{"compound": "C8H26O4Pt2", "space_group": "P-1", "method": "r2SCAN+rVV10", "E(VB) − E(VB−1) [eV]": 0.05}
{"compound": "TlHg2InBr4", "space_group": "P1", "method": "r2SCAN+rVV10 shifted to the HSE06 gap", "computed E_onset − E_g [eV]": 0.17, "direct absorption onset at α = 10 μm⁻¹ [eV]": 2.58, "direct absorption coefficient at 589 nm [per μm]": 0.00, "ideal solar cell efficiency η (thickness L = 0.5 μm, direct absorption) [%]": 13.9}
{"compound": "RbNaMgP2O7", "space_group": "Pna21", "method": "r²SCAN", "Bader volume averaged over Rb sites [Å³]": 27.1, "Bader volume averaged over Na sites [Å³]": 9.1, "Bader volume averaged over Mg sites [Å³]": 5.0, "Bader volume averaged over P sites [Å³]": 2.9, "Bader volume averaged over O sites [Å³]": 18.0}
{"compound": "AgMnHF6", "space_group": "P1", "method": "HSE", "computed direct gap E_g^dir [eV]": 1.63}
{"compound": "VGaSn", "space_group": "Pnma", "method": "r²SCAN", "V 3d PDOS at E_F (states/eV/V atom)": 0.61, "Ga 4s PDOS at E_F (states/eV/Ga atom)": 0.019, "Ga 4p PDOS at E_F (states/eV/Ga atom)": 0.17, "Sn 5s PDOS at E_F (states/eV/Sn atom)": 0.042, "Sn 5p PDOS at E_F (states/eV/Sn atom)": 0.26}
{"compound": "Y3Mn2Ga9", "space_group": "Immm", "method": "r²SCAN", "shear elastic modulus [GPa]": 60.2, "E-modulus [GPa]": 146, "Poisson's ratio": 0.21, "theoretical density [g cm⁻³]": 6.60, "bulk modulus B [GPa]": 83.9, "universal anisotropy factor A_U": 0.37}
{"compound": "YPTeS3", "space_group": "P-1", "method": "r2SCAN+rVV10 shifted to the HSE06 gap", "long-wavelength refractive index": 2.49, "high-frequency dielectric constant": 6.20, "589 nm refractive index": 2.68, "Δn (long-wavelength limit)": 0.253, "birefringence value (Δn) at λ = 589 nm": 0.388, "direct absorption onset at α = 1 μm⁻¹ [eV]": 1.71}
{"compound": "Hf2Zn2Ga", "space_group": "C2/m", "method": "r²SCAN", "Bader volume averaged over Hf sites [Å³]": 16.2, "Bader volume averaged over Zn sites [Å³]": 17.7, "Bader volume averaged over Ga sites [Å³]": 18.6}